Simulation summary

| crystal | symmetry | system | functional | remark | result |
|---|---|---|---|---|---|
| NbTaBi2O8 | P2, No. 3 | - | HSE06 | - | calculated direct band gap 3.523 eV |
| NiV | P21/m, No. 11 | uniaxial strain ∥ [010]: +0.8% | r2SCAN | - | DOS near EF (about ±0.2 eV) 1.173 states/eV per atom; Fermi velocity averaged over the Fermi surface 2.565 10⁵ m/s; energy relative to the unstrained structure 0.754 meV per atom; tension-positive uniaxial stress 2.505 GPa |
| Zr2HfSiC4 | P3m1, No. 156 | +0.75% (11-20) biaxial strain | r2SCAN | without LO-TO splitting | ω_max(Γ) 757 cm-1 |
| Rh3Pt | Pmm2, No. 25 | - | HSE06 | - | formation enthalpy 0.11 eV per atom |